Computed values

According to r²SCAN, the Y₂NiRhBi₂ (112) surface in P4̄m2 (nonmagnetic calculation) has a surface energy γ of 1.11 J/m². At the r2SCAN+rVV10 level, the (100) surface of Mg3Zn12GeF32 in C2 shows a surface energy γ of 0.81 J/m². At the r2SCAN+rVV10 level, the ordered CsIn₀.₅Ga₀.₅F₃ (0001) surface in R3̄m shows a surface energy γ of 0.15 J/m². At the r²SCAN level, the CaPbMgTe₃ (131) surface in C2/m shows a surface energy γ of 0.25 J/m². At the r²SCAN level, the Y₄InN₃ (101̄2) surface in P6₃/mmc shows a surface energy γ of 1.41 J/m². At the r²SCAN level, the La₆IrGa₂ (213̄0) surface in P6̄2m shows a surface energy γ of 0.85 J/m². According to r2SCAN+rVV10, the NaInSe₂ (101̄7) surface in R3̄m has a surface energy γ of 0.47 J/m². According to r²SCAN, the LuNi₃Cu₂ (112̄3) surface in R3m (nonmagnetic calculation) has a surface energy γ of 2.02 J/m². According to r²SCAN, the YFe₄Pt₂ (211) surface in P4₂/mnm has a surface energy γ of 1.81 J/m². According to r2SCAN+rVV10, the (0001) surface of AsS3 in R-3c has a surface energy γ of 0.09 J/m². According to r2SCAN+rVV10, the (10-11) surface of Rb2Na in P63/mmc has a surface energy γ of 0.08 J/m². According to r²SCAN, the Nb₂O₃ (101̄1) surface in R3̄c has a surface energy γ of 0.78 J/m². According to r²SCAN, the AcNiGa (001) surface in P4/nmm (nonmagnetic calculation) has a surface energy γ of 0.41 J/m². According to r²SCAN, the Ta₂NbW₅Os (601̄) surface in C2/m has a surface energy γ of 3.26 J/m². At the r2SCAN+U+rVV10 level, the (100) facet of TiVO₄(OH) in P2₁/c shows a surface energy γ of 0.57 J/m². According to r2SCAN+rVV10, the (010) surface of MgCdSi2P4 in Pc has a surface energy γ of 0.87 J/m². At the r2SCAN+rVV10 level, the SnTe (221) surface in Pm3̄m (remark: perhaps lowered by a distortion) shows a surface energy γ of 0.17 J/m². According to r2SCAN+rVV10, the (100) surface of Sc3CSb in Pm-3m has a surface energy γ of 1.26 J/m². At the r²SCAN level, the Li₃La(CN₂)₃ (112̄0) surface in R3c shows a surface energy γ of 0.41 J/m². According to r2SCAN+rVV10, the RbYO₂ (101̄1) surface in R3̄m has a surface energy γ of 0.98 J/m². According to r²SCAN, the CaLa₂Y₂W₂O₁₂ (112̄) surface in C2/m has a surface energy γ of 0.85 J/m². At the r²SCAN level, the (110) surface of LiLaCuAl in F-43m shows a surface energy γ of 0.89 J/m². According to r²SCAN, the kesterite Cu₂ZnSnS₄ (112) surface (remark: may be polar) has a surface energy γ of 0.53 J/m². At the r2SCAN+rVV10 level, the Sr₄SnTeSe (100) surface in I2₁2₁2₁ shows a surface energy γ of 0.56 J/m².